[HSE06] Ba5SnS6 (No. 12): lattice constant a = 7.743 Å, lattice constant b = 13.41 Å, lattice constant c = 7.736 Å, density = 4.376 g/cm³, mean distance to the nearest neighbour = 3.105 Å, β of the conventional cell = 109.5 °
[r²SCAN+D3(BJ)] MgSiO3 (P21/m): lowest optical phonon at the zone centre (negative if imaginary) = 110.2 cm⁻¹